{"compound": "interstitial hydrogen near the interface between amorphous HfO2 and the underlying amorphous SiO2", "system": "z = 0.8 Å into a-SiO2 (z = 0 at interface 1), nearest bonded atoms 1 O at q = +1 and 1 Hf at q = -1", "method": "TASK", "remark": "one site in one model; a metastable level in HSE06; includes a wider rearrangement of the stack; the H stays a proton, with its electrons on the stack's own atoms; not converged with the cell's size; the same calculation in HSE06 missed its lab check", "0/-1 trap level above the valence band edge of amorphous HfO2 [eV]": 1.75}